CHCHCHCHCHCHCC on the (111) surface of copper by rev-vdW-DF2 => shortest bond from adsorbate C to surface Cu 1.92 Å, longest C-C bond length within the adsorbate 1.45 Å